DFT results

ordered Ge0.2Si0.8 (R-3m, No. 166), +1.5% uniaxial strain along [1-100] / Tersoff (force field) / strain energy per atom 2.062 meV atom⁻¹ / uniaxial stress σ (positive in tension) 2.140 GPa
ZrCuSi2 (P4/nmm, No. 129), -3% biaxial strain in the (001) plane, other dimensions held / PET-MAD-S 1.6 (machine-learned potential) (remark: without LO-TO splitting) / highest-frequency Γ mode without LO–TO splitting 404 cm⁻¹
fcc Ni, -0.8% uniaxial strain along [001] / SCAN / magnetic moment 0.7 Bohr magnetons per atom [experiment: unstrained Ni (Fm-3m): saturation moment per atom = 0.6 μB (bulk value)]
Tl2LaLuS4 (C2/m, No. 12) / r2SCAN / reciprocal of the direction-averaged inverse hole effective mass 0.418 mₑ
GeSb2Te4 (R-3m, No. 166) / PET-OMat-S (machine-learned potential) / volume per atom 30 Å³ per atom
Zr3NiSi4 (Pm) / PET-OMat-S (machine-learned potential) / Hill shear modulus 46.46 GPa / aggregate Young's modulus Y (VRH) 122.9 GPa
PdTa2S3Se3, freestanding sheet / PBEsol / density of electronic states g(E) within roughly 0.2 eV on either side of the Fermi level 0.143 states/eV per atom
Sb2Se2Te, freestanding sheet, +0.8% biaxial strain in its plane / LDA / mean nearest-neighbour (NN) spacing 2.885 Å / thickness excluding van der Waals radii 6.841 Å / minimum distance from Sb to its nearest neighbors 2.785 Å / distance from Sb to its farthest first-shell neighbor 2.970 Å